Measurements on LuVO3 (distorted perovskite, Pnma) find an ordered moment of 1.18 μB (for V, 4.2 K, neutron diffraction). We ran r2SCAN on LuVO3 (space group Cc) (remark: the magnetic order is undecided) and found that its maximum local magnetic moment is 1.50 Bohr magnetons, its saturation magnetic polarisation J_s is 0.41 T and its energy of the lowest non-ferromagnetic order relative to the ferromagnetic state is 0.1 meV per magnetic atom.

We ran r2SCAN+U on NaLaVO4 (space group Cmcm) and found that its maximum local magnetic moment is 0.71 Bohr magnetons, its saturation magnetic polarisation J_s is 0.00 T and its energy of the lowest non-ferromagnetic order relative to the ferromagnetic state is -78 meV per magnetic atom.